First-principles data

Calculations on HCHO* → HCO* + H* on Mo(110) with harmonic transition-state theory on rev-vdW-DF2 (remark: this method missed its lab check on barriers) yield a log10 k_fwd (s⁻¹) at 200 °C of 9.9, a log10 k_fwd (s⁻¹) at 300 °C of 10.5, a log10 k_fwd (s⁻¹) at 400 °C of 10.9, a log10 of the backward rate constant in site⁻¹ s⁻¹ at 300 °C and unit coverages of 5.5 and a log10 of the probability of reaction per surface impingement from the gas at 300 °C of 0.0.